Calculated properties

* Ag2ScInS4 in R-3m: r2SCAN+rVV10 net spin moment 0.00 μB per atom
* tetragonal CaLiSb2 in P4/nmm, No. 129: r2SCAN+rVV10 net spin moment 0.00 μB per atom
* cubic IrBaLiH6 in F-43m, No. 216: DFT-r2SCAN net spin moment 0.00 μB per atom
* monoclinic CsSb5Te8 in C2/m, No. 12: r2SCAN+rVV10 net spin moment 0.00 μB per atom
* tetragonal AgNa2KBr4 in I-4m2, No. 119: r2SCAN+rVV10 net spin moment 0.00 μB per atom
* Th2PaPd5 in Amm2: DFT-r2SCAN net spin moment 0.00 μB per atom
* CaRh2As2 in I4/mmm: DFT-r2SCAN (remark: the magnetic order is undecided) net spin moment 0.00 μB per atom
* MgO2 in Pnnm: r2SCAN+rVV10 net spin moment 0.00 μB per atom
* monoclinic KBiC2O6 in C2/c, No. 15: DFT-r2SCAN net spin moment 0.00 μB per atom
* orthorhombic BeOs2NdB in F222, No. 22: DFT-r2SCAN (remark: 4f moments left out) net spin moment 0.00 μB per atom
* cubic BiPtTh in F-43m, No. 216: DFT-PBEsol net spin moment 0.00 μB per atom
* rock-salt thallium(I) bromide in Fm-3m, No. 225: r2SCAN+rVV10 net spin moment 0.00 μB per atom
* rhombohedral barium carbonate (BaCO3) in R32, No. 155: DFT-r2SCAN net spin moment 0.00 μB per atom
* TiAl2Si in I-4m2: DFT-PBEsol net spin moment 0.00 μB per atom
* monoclinic K2BeC2O6 in C2, No. 5: DFT-r2SCAN net spin moment 0.00 μB per atom
* orthorhombic Ti6MgCa5O18 in Pmc21, No. 26: DFT-r2SCAN net spin moment 0.00 μB per atom